First-principles data

| formula | space group | system | functional | cleavage energy [J/m2] |
|---|---|---|---|---|
| monoclinic HfSe8Ti2V | P2/m | free-standing 2D crystal, 1-layer slab | r2SCAN+D3(BJ) | 0.4 |
| monoclinic Hf4SSe6Te | Cm | free-standing 2D crystal, thickness of 2 layers | r2SCAN+D3(BJ) | 0.3 |